First-principles data

Br2HgPb (R-3m, #166) was studied in r2SCAN+rVV10, where its field gradient Vzz (Pb) equals 4.32 ×10²¹ V/m², its field gradient's asymmetry (Pb) equals 0.00, its field gradient Vzz (Br) equals 0.45 ×10²¹ V/m², its field gradient's asymmetry (Br) equals 0.00, its quadrupole coupling size (Br) equals 3.36 MHz and its highest NQR line (Br) equals 1.68 MHz.

Ge2Ni9Sn (P4/mmm, #123) was studied in r²SCAN, where its states at the Fermi level per eV per atom of its element (Ni 3d) equals 0.57, its states at the Fermi level per eV per atom of its element (Sn 5s) equals 0.001, its states at the Fermi level per eV per atom of its element (Sn 5p) equals 0.067, its states at the Fermi level per eV per atom of its element (Ge 4s) equals 0.001 and its states at the Fermi level per eV per atom of its element (Ge 4p) equals 0.067.

Within r2SCAN+rVV10, As2Rb2V (Ibam, #72) is found to have an electron mass (along c) of 0.094 m_e, an electron mass (along b) of 2.7 m_e and an electron mass (along a) of 9.2 m_e.

B2PRu5Zr2 (P4/mbm, #127) was studied in r²SCAN, where its interband ε2 (0.5 eV) equals 18, its interband ε2 (0.75 eV) equals 12, its interband ε2 (1 eV) equals 14, its interband ε2 (1.25 eV) equals 12, its interband ε2 (1.5 eV) equals 17 and its interband ε2 (2 eV) equals 25.

Sr2MnPt3Sb4 (P-4m2) was studied in r²SCAN, where its states at the Fermi level equals 0.31 per eV per atom.

Within r²SCAN, GeNi6Sb (P4/mmm, #123) is found to have a plasma frequency of 3.08 eV, a rms Fermi velocity of 3.11 ×10⁵ m/s, a resistivity times mean free path of 17.2 ×10⁻¹⁶ Ω m², a lowest plasma frequency of 2.76 eV, a highest plasma frequency of 3.23 eV and a resistivity times mean free path along best axis of 15.7 ×10⁻¹⁶ Ω m².

Co2HfSc (Fm-3m, #225) was studied in r²SCAN, where its bulk modulus equals 132 GPa.

Sr2Ir3O8 (C2/m) was studied in r²SCAN, where its net moment equals 0.0 μB per atom.

CrCuGaO4 (P4122, #91) was studied in r2SCAN+U, where its quadrupole coupling size (Ga) equals 10.4 MHz, its highest NQR line (Ga) equals 5.51 MHz, its field gradient Vzz (Cr) equals -1.18 ×10²¹ V/m², its field gradient's asymmetry (Cr) equals 0.67, its quadrupole coupling size (Cr) equals 4.28 MHz and its highest NQR line (Cr) equals 2.29 MHz.

PaI5Br (Imm2) was studied in r2SCAN+rVV10, where its calculated band gap with spin-orbit coupling equals 0.00 eV.

GaNb2Pt (P4/mmm, #123) was studied in r²SCAN, where its quadrupole coupling size (Ga) equals 29.5 MHz and its highest NQR line (Ga) equals 14.8 MHz.

Ga3GeRh4Y2 (P-4m2, #115) was studied in r²SCAN, where its absorption of a small sphere in water (400 to 700 nm) equals 21 μm²/μm³ and its absorption of a small sphere in water (700 to 1350 nm) equals 5.4 μm²/μm³.

Within r2SCAN+rVV10, Bi2CaMn (P4/nmm, #129) is found to have an interband ε2 (3 eV) of 12 and an interband ε2 (5 eV) of 7.9.

Within r2SCAN+rVV10, AgCoTe4 (C2/m, #12) is found to have a field gradient Vzz (Ag) of -10.2 ×10²¹ V/m², a field gradient's asymmetry (Ag) of 0.01, a field gradient Vzz (Co) of 0.76 ×10²¹ V/m², a field gradient's asymmetry (Co) of 0.47, a quadrupole coupling size (Co) of 7.67 MHz and a highest NQR line (Co) of 1.61 MHz.

Within r²SCAN, GaKO6Ti2 (C2/c, #15) is found to have a calculated band gap of 4.0 eV.

K2TlNpCl6 (P21/c) was studied in r2SCAN+U, where its nearest neighbours (Np–Cl) equals 2.75 Å, its nearest neighbours (Tl–Cl) equals 3.12 Å and its nearest neighbours (K–Cl) equals 3.14 Å.

C4Sc3Zn (Immm, #71) was studied in r²SCAN, where its colour CIELAB (L*) equals 70, its colour CIELAB (a*) equals -2, its colour CIELAB (b*) equals 6 and its colour CIELAB (C*) equals 6.

Within r2SCAN+rVV10, Br5CaGeRb (C2/c, #15) is found to have an energy above hull of 64 meV/atom, a cohesive energy of 3.36 eV/atom and a density of 3.51 g/cm³.

TiZr3 (Cmcm, #63) was studied in r²SCAN, where its energy of formation equals 0.1 eV per atom.

CeF8K3 (Pm-3m, #221) was studied in r²SCAN, where its interband ε2 (3 eV) equals 0.00 and its interband ε2 (5 eV) equals 0.95.

BaCu2 (P6/mmm) was studied in r²SCAN, where its width of hyperbolic range equals 0.00 eV and its mean interband ε2 from 800 to 2500 nm equals 23.

FeNi2 (I41/amd) was studied in r²SCAN, where its states at the Fermi level per eV per atom of its element (Fe 3d) equals 1.20 and its states at the Fermi level per eV per atom of its element (Ni 3d) equals 0.67.

Br8Ge3Rb2 (C2/m, #12) was studied in r2SCAN+rVV10, where its volume equals 35 Å³ per atom.

Within r²SCAN, BiIn9Sn2 (P4/mmm, #123) is found to have an absorption of a small sphere in water (400 to 700 nm) of 5.7 μm²/μm³ and an absorption of a small sphere in water (700 to 1350 nm) of 1.2 μm²/μm³.